Simulation summary

[HISS] interstitial hydrogen near the interface between amorphous HfO2 and the underlying amorphous SiO2, on the a-SiO2 side, 2.3 Å from interface 2, bonds: 1 O at charge +1, 1 Si at charge -1 (remark: one site in one model; a metastable level in HSE06; includes a wider rearrangement of the stack; the H stays a proton, with its electrons on the stack's own atoms; its depth differs with its charge; the same calculation in HSE06 missed its lab check): ε(+1/0) − E_VBM, a-HfO2 = 5.71 eV